{"formula": "β-Si3N4", "case": "H interstitial defect complexed with a substitutional C impurity at the N site (H_i–C_N), q = 0, point group Cs", "xc": "HSE06 at r2SCAN's lattice", "carbon–hydrogen bond distance in the defect center [Å]": 1.106}
{"formula": "gaseous SiEt(OMe)", "case": "name: ethyl(methoxo)silicon", "xc": "binary-encounter-Bethe (BEB) theory on Hartree-Fock orbitals with an ωB97M-V threshold", "remark": "not checked against measurements", "total electron-impact ionization cross section Q_ion(70 eV) [Å²]": 13.3, "total electron-impact ionization cross section Q_ion(100 eV) [Å²]": 12.8, "total electron-impact ionization cross section Q_ion(200 eV) [Å²]": 10.1, "total electron-impact ionization cross section Q_ion(500 eV) [Å²]": 5.89, "total electron-impact ionization cross section Q_ion(1000 eV) [Å²]": 3.56}